First-principles data

Formula & Space group & System & Functional & Remark & Result \\
\hline
alpha-CaF$_{2}$ & - & chromium hopping between interstitial positions, path: the lowest for long-range travel, charge +1 & GGA-PBEsol & depends on the cell's size; the supercell may bias an open shell's anisotropy; not checked against measurements & dE_m/dε for in-plane biaxial strain, (001) plane (ε > 0 in tension, min. over orientations) -110 meV/%; strain derivative of the migration barrier for biaxial strain in the (001) plane (tensile positive), maximum over orientations -84 meV/%; min. dE_m/dε over orientations (uniaxial stress ∥ [110], tensile ε > 0) -111 meV/%; max. dE_m/dε over orientations (uniaxial stress ∥ [110], tensile ε > 0) 68 meV/% \\
rhombohedral BaTiO$_{3}$ & R3m & Fe$_{Ti}$ & HSE & not converged with the cell's size; less sure for a partly filled d or f shell; a charge may not be stable; the carriers may be the host's own; the host's gap is unsure; this method missed its lab check & (4+/3+) thermodynamic transition level above the valence band edge 0.08 eV; (4+/3+) thermodynamic transition level below the conduction band edge 4.07 eV \\